Calculated properties

r2SCAN run on Ge2 Ni1 Tb1 (#63) finished: ρλ product along the least favorable axis = 23.9 ×10⁻¹⁶ Ω m²
r2SCAN run on Zr3NbV8 (R3m) finished: volume dependence of the magnetic moment, ∂ln m/∂ln V = 6.39, bulk modulus = 108 GPa
r2SCAN run on Fe3Mo5N8 (C2/m) finished: ⟨q_Bader⟩(Fe) = 1.15 e, ⟨q_Bader⟩(Mo) = 1.60 e, ⟨q_Bader⟩(N) = -1.43 e
r2SCAN run on BaAg2SnS4 (I222) finished: formation energy relative to the convex hull = 0.0 meV atom⁻¹, cohesive energy = 3.79 eV/atom, crystallographic density Dx = 4.90 g/cc, formation energy with SOC = -0.928 eV/atom; vs observed: density = 4.994 g/cm³ (orthorhombic, directly measured density)
r2SCAN run on Ir2Ga5 (C2/c) finished: 400–700 nm absorption cross section per volume of a sphere in water in the small-particle limit = 9.9 μm²/μm³, 700–1350 nm absorption cross section per volume of a sphere in water in the small-particle limit = 3.4 μm²/μm³
r2SCAN shifted to the HSE06 gap run on LaAgOS (lanthanum silver oxysulfide) (#129) finished: calculated onset–gap separation (E_onset − E_gap) = 0.05 eV, photon energy hν at the 10 per micron onset of direct absorption = 3.77 eV, absorption coefficient at 589 nm from direct transitions = 0.00 per μm, ideal solar cell efficiency for a 0.5 μm thick absorber with direct absorption only = 13.2 %
r2SCAN+rVV10 run on Bi4 Ni1 Pt1 (#14) finished: ⟨q_Bader⟩(Ni) = -0.24 e, ⟨q_Bader⟩(Pt) = -0.85 e, ⟨q_Bader⟩(Bi) = 0.27 e
r2SCAN+rVV10 run on Ba2 La1 Se4 Tl1 (#10) finished: electron occupation of the 6s subshell per thallium atom = 1.9, barycentre of the filled part of the Tl 6s band referenced to the valence band edge Ev = -4.17 eV, electron occupation of the 6p subshell per thallium atom = 1.1, electron occupation of the 5p subshell per barium atom = 6.0, barycentre of the filled part of the Ba 5p band referenced to the valence band edge Ev = -13.10 eV, electron occupation of the 5d subshell per lanthanum atom = 1.7
r2SCAN+rVV10 run on RePCl9 (P-1) finished: shear elastic modulus = 8.0 GPa, Young's modulus E = 20.2 GPa, ν = 0.27, crystallographic density Dx = 3.27 g/cc, bulk modulus = 14.5 GPa, A^U = 0.60
HSE06 run on F4 Sr1 Zn1 (#36) finished: calculated direct gap Eg^dir = 7.15 eV, calculated fundamental gap including spin–orbit effects = 6.87 eV
r2SCAN run on C14 zirconium dialuminide finished: bulk modulus B = 122 GPa
r2SCAN+rVV10 run on AcPtI (P-3m1) finished: me* = 0.94 mₑ
r2SCAN+rVV10 run on Ba6Bi2NS (Fm-3m) finished: V/N = 37.2 Å^3/atom
r2SCAN run on La5Tc2O12 (C2/m) finished: maximum spin moment within an atomic sphere = 1.01 μB
r2SCAN run on Hf1 Ni1 S5 Sr2 (#36) finished: total magnetic moment per atom = 0.00 Bohr magnetons per atom
r2SCAN+U+rVV10 run on ZnFe₂(SO₄)₄·14H₂O (#2) finished: conduction-band density-of-states effective mass = 28 mₑ, CB effective density of states at room temperature = 3.7e+21 cm⁻³, gap to the next-higher conduction band in the same spin channel = 0.03 eV, hole effective mass mh* = 11 mₑ, DOS effective mass m*_DOS (holes) = 7.2 mₑ, effective density of states in the valence band at room temperature = 4.9e+20 cm⁻³
r2SCAN run on Ag4 Ca2 In1 Zn3 (#115) finished: ⟨V_Bader⟩(Ca) = 15.2 Å^3, ⟨V_Bader⟩(Ag) = 24.7 Å^3, ⟨V_Bader⟩(Zn) = 19.1 Å^3, ⟨V_Bader⟩(In) = 23.5 Å^3
r2SCAN+rVV10 run on Na2Y2NpSe6 (C2/m) finished: sodium electric field gradient (Vzz) = -0.089 ×10²¹ V/m², asymmetry parameter of the electric field gradient at Na = 0.10, magnitude of the Na quadrupole coupling constant = 0.223 MHz, position of the highest-frequency peak in the sodium NQR spectrum = 0.112 MHz, yttrium electric field gradient (Vzz) = 1.45 ×10²¹ V/m², asymmetry parameter of the electric field gradient at Y = 0.33
r2SCAN+rVV10 run on KBa2O (Cmme) finished: calculated E_gap = 0.00 eV
r2SCAN run on Y3Ni4In2 (C2/m) finished: intraband plasma frequency = 3.38 eV, root mean square (RMS) electron velocity on the Fermi surface = 3.55 ×10⁵ m/s, λ × ρ0 = 17.0 ×10⁻¹⁶ Ω m², minimum unscreened plasma frequency = 2.45 eV, highest plasma frequency ωp in any direction = 4.31 eV, resistivity scaling figure of merit ρλ for the best axis = 11.5 ×10⁻¹⁶ Ω m²
r2SCAN run on Ga4 In1 Sn2 (#15) finished: V/N = 23.7 Å^3/atom
r2SCAN+U+rVV10 run on Br6 Cu1 Os1 (#12) finished: ΔHf = -0.29 eV/atom
r2SCAN+rVV10 run on C₂₀H₂₈N₂O₁₀ (#2) finished: calculated direct gap Eg^dir = 3.79 eV
r2SCAN+U run on LiUGeO5 (C2/c) finished: electron m* (∥ c) = 2.3 mₑ, conduction-band effective mass along b = 6.6 mₑ, electron effective mass m* parallel to the reciprocal axis a* = 17 mₑ
r2SCAN run on YbAu2In4 (P21/m) finished: CIE L* = 85, redness (a*) = -1, b* coordinate in CIELAB colour space = 0.00, C* value in CIELAB color space = 1
r2SCAN+rVV10 run on Cd3 Hg1 Te4 (#215) finished: conduction-band density-of-states effective mass = 0.065 mₑ, CB effective density of states at room temperature = 4.2e+17 cm⁻³, energy of the next conduction band above the lowest one = 1.56 eV, hole effective mass mh* = 0.55 mₑ, DOS effective mass m*_DOS (holes) = 1.6 mₑ, effective density of states in the valence band at room temperature = 5e+19 cm⁻³
r2SCAN+rVV10 run on Cl6 K1 Rh1 Ru1 (#149) finished: hole effective mass in the ab plane = 28 mₑ, mh* (∥ c) = 14 mₑ
r2SCAN+rVV10 run on Eu2 I2 Te1 (#164) finished: ΔHf = -1.89 eV/atom
r2SCAN run on Br1 Ir1 S2 (#166) finished: in-plane electron effective mass m*ab = 0.86 mₑ, electron m* (∥ c) = 0.35 mₑ
r2SCAN run on Ca1 Ga6 Pd1 (#123) finished: reflection dip wavelength λ_dip = 720 nm, reflectance R(λ_dip) = 56 %
r2SCAN run on Co1 Ir1 Ti2 Y1 (#107) (remark: metallic, and in good metals electrons carry most of the heat) finished: bulk/shear modulus ratio = 3.36, longitudinal speed of sound = 4.94 km s⁻¹, vt = 2.28 km s⁻¹, average sound velocity = 2.57 km s⁻¹, Debye temp. = 292 K, lower limit of lattice thermal conductivity = 0.77 W/m·K
r2SCAN run on Cu2 Pt1 Sr1 (#59) finished: 400–700 nm absorption cross section per volume of a sphere in water in the small-particle limit = 21 μm²/μm³, 700–1350 nm absorption cross section per volume of a sphere in water in the small-particle limit = 5.9 μm²/μm³